Cu2TiS3 (space group C2/m), (40-1) surface, ending in CuS over S by DFT-r2SCAN → surface energy γ 0.3 J/m2
D03 Fe3Co (space group Fm-3m), Co and Fe on each other's sites, charge: 0 by DFT-r2SCAN → antisite pair formation energy (nearby sites) -0.20 eV
La6ZnGe2S14 (space group P3) by DFT-r2SCAN → energy above the convex hull 0.0 meV atom⁻¹, cohesion energy 5.10 eV per atom, volumetric mass density 4.55 g/cm³
beta-iron tetraphosphide (010), FeP2 termination above 2 P by DFT-r2SCAN → E_vac − EF 5.1 eV
NiW2P3 (100) (space group C2/m), P termination above 2 Ni by DFT-r2SCAN → E_vac − EF 5.1 eV
Chevrel-type Mo6CdS8 by DFT-r2SCAN → distance between the nearest molybdenum and sulfur atoms 2.41 Å, distance between the nearest cadmium and sulfur atoms 2.45 Å
NbPSe (space group Immm), (010) surface, ending in P over Nb2Se2 by DFT-r2SCAN → isotropic part of the surface stress tensor (positive for tension) 2.9 N/m
B2 nickel monoaluminide (space group Pm-3m), dilute Hf dopant by DFT-r2SCAN (remark: it replaces Al) → heat of solution ΔH_sol at the solubility limit 0.72 eV, volume change 9.5 Å³ per solute atom
Zn2Au2MgSc (10-10) (space group P-3m1), a half-occupied layer of AuZn termination above ScMg by DFT-r2SCAN → E_vac − EF 4.3 eV
Ti4Pb2O9F2 (10-1) (space group C2/m), Pb termination above O, from the bulk band edges by DFT-r2SCAN → VBM depth below vacuum 6.0 eV
titania(B), C incorporated on the O sublattice (C_{O}), site 4i at 0.26 0 0.15 by DD-RSH-CAM (remark: further charges may be stable) → (2-/4+) thermodynamic transition level above the valence band edge 3.71 eV, (2-/4+) thermodynamic transition level below the conduction band edge 1.77 eV
B2 lead(II) telluride (211), PbTe termination above PbTe by r2SCAN+rVV10 → outward relaxation of surface Te atoms relative to the slab center -0.26 Å, outward relaxation of surface Pb atoms relative to the slab center 0.07 Å
Sb4(P2Se6)3 (space group P21/c), (10-4) surface, ending in Se over Se and Se, from the bulk band edges by DFT-HSE06 → electron affinity χ 4.1 eV
CdCsP3O9 (space group Pnma), Cd vacancy (V_{Cd}) by r2SCAN with HSE06 band edges (remark: further charges may be stable) → 0–0 transition energy for electron capture starting from charge state -1 3.64 eV, reorganisation energy λ for electron capture by a centre of charge -1 1.45 eV, mean phonon energy ħω for electron capture at q = -1 100 meV, classical NMP barrier (e⁻ capture, initial charge state -1) 0.82 eV, free-to-bound emission peak (radiative electron capture, initial q = -1) 2.19 eV, emission FWHM at room temperature for electron capture in charge state -1 0.92 eV
ReBa2LiN4 (space group P21/m), Li-on-Ba antisite defect (Li_{Ba}), site 2e at 0.69 0.25 0.42, in the growth that favours it most by r2SCAN with HSE06 band edges (remark: further charges may be stable) → defect formation energy of the 0 charge state for EF at the valence band edge 2.73 eV, defect formation energy of the -1 charge state for EF at the valence band edge 3.33 eV
Ga2Fe2S5 (space group P-3m1) by r2SCAN+rVV10 → E_exfol 17.0 meV/Å², exfoliation energy 21 meV atom⁻¹, monolayer ionization potential 4.27 eV, E_vac − E_CBM (monolayer) 3.79 eV
C22H24Eu2O16 (space group P-1) by DFT-HSE06 → calculated bandgap in the monolayer limit 2.85 eV
Ag2VO6As (space group P-1), Mo incorporated on the As sublattice (Mo_{As}) by r2SCAN with HSE06 band edges → number of singly occupied orbitals in the +1 charge state 0.00, number of singly occupied orbitals in the 0 charge state 1, number of singly occupied orbitals in the -1 charge state 0.00
MgHgZn2S4 (space group I-42m), Fe on Mg's site by r2SCAN with HSE06 band edges → number of singly occupied orbitals in the +1 charge state 5, number of singly occupied orbitals in the 0 charge state 4
Ni6MnGe (100) (space group P4/mmm), 2 Ni termination above MnNi by DFT-r2SCAN → E_vac − EF 4.3 eV
MoCrF6 (01-12) (space group R-3), F termination above 2 F, from the bulk band edges by DFT-HSE06 → VBM depth below vacuum 8.3 eV
calcium fluoride (space group Fm-3m), Y-F pair (Y_{Ca}–F_{i}) by DFT-HSE06 → binding energy (energy released on pairing) for EF = Ev + Eg/2 0.61 eV, binding energy (energy released on pairing) for neutral pair from neutral constituents 7.52 eV
Al2InAs3 (space group Cc), Tm incorporated on the In sublattice (Tm_{In}), in the growth that favours it most by r2SCAN+rVV10 with HSE06 band edges → defect formation energy of the 0 charge state for EF at the valence band edge 1.89 eV, defect formation energy of the -2 charge state for EF at the valence band edge 6.44 eV
lithium hexafluoroarsenate (space group R-3), As-on-Li antisite defect (As_{Li}) by r2SCAN with HSE06 band edges (remark: further charges may be stable) → no-phonon line energy for hole trapping by the defect in charge state 0 4.42 eV, E_rel (h⁺ capture at q = 0) 2.07 eV, mean phonon energy of the q → q + 1 hole-capture transition with q = 0 44 meV, classical barrier for nonradiative hole capture in charge state 0 0.67 eV, photoluminescence peak energy for radiative recombination of a valence-band hole with the defect in charge state 0 2.35 eV, emission bandwidth at room temperature for hole capture by a center of charge 0 0.85 eV